Simulation summary

crystal	space group	functional	volume per atom [A^3/atom]
PdCu2Si	P4/mmm	PET-OMat-S (machine-learned potential)	12.9